Crystal & Case & Functional & Remark & Result \\
\hline
α-cristobalite SiO2(101), θ(F) = 4.9 nm⁻² & etch step (*O)2SiF2 + H(g) → (*O)SiHF2 + *O• (H• breaking the Si-O back bond, from the Si side; once the site has reacted with 1 HF), A = 1.63 nm² per surface cell & transition-state theory on RPBE//r²SCAN+rVV10 & r2SCAN+rVV10 missed its lab check on barriers; semilocal DFT tends to lower or remove radicals' barriers & log10 of the reaction rate per free site (s⁻¹) from the gas at 1 Torr and 25 °C -30.5; log10 of the reaction rate per free site (s⁻¹) from the gas at 1 Torr and 250 °C -15.2; log10 of the reaction rate per free site (s⁻¹) from the gas at 1 Torr and 600 °C -7.2 \\
Si(001)-(2×1)-H surface with SB steps (unrebonded) & reaction Ge2H6(g) + H* → GeH3* + GeH4(g) (exchange with a surface group; the molecule's Ge atom gives one of its own H atoms to the leaving group, and takes the surface's) at a surface Si atom at a step's edge, lateral cell area of 4.73 nm² & transition-state theory on r²SCAN+rVV10 & not checked against measurements & log10 of the reaction rate per free site in s⁻¹ from the gas at 1 Torr and 400 °C -6.4; log10 of the reaction rate per free site in s⁻¹ from the gas at 1 Torr and 600 °C -4.1; log10 of the reaction rate per free site in s⁻¹ from the gas at 1 Torr and 800 °C -2.7; log10 of the reaction rate per free site in s⁻¹ from the gas at 1 Torr and 1000 °C -1.7; log10 of the surface reaction rate constant in s⁻¹, starting from the adsorbed state, at 400 °C 2.1; log10 of the surface reaction rate constant in s⁻¹, starting from the adsorbed state, at 600 °C 4.7 \\
(100)-(2×1) Si0.5Ge0.5 with one Cl on each dimer atom & etch step (*Ge)2GeCl2 + Cl2(g) → (*Ge)GeCl3 + *GeCl (Cl2 breaking the Ge-Ge back bond; once the site has reacted with 1 Cl2), at a site where one Ge atom starts bonded to Cl at 2.14, Cl at 2.25, Ge at 2.43, Ge at 2.53 Å, 1.22 nm² cell & transition-state theory on HSE06-D3(BJ)//r²SCAN+rVV10 & r2SCAN+rVV10 missed its lab check on barriers; a lower path may exist; includes the strain of a crowded layer; one random arrangement of the alloy & log10 of the reaction rate per free site (s⁻¹) from the gas at 1 Torr and 25 °C -3.8; log10 of the reaction rate per free site (s⁻¹) from the gas at 1 Torr and 250 °C -1.1; log10 of the reaction rate per free site (s⁻¹) from the gas at 1 Torr and 600 °C 0.4; log10 of the surface reaction rate constant in s⁻¹ at 25 °C, from the adsorbed state 2.8; log10 of the surface reaction rate constant in s⁻¹ at 250 °C, from the adsorbed state 6.5 \\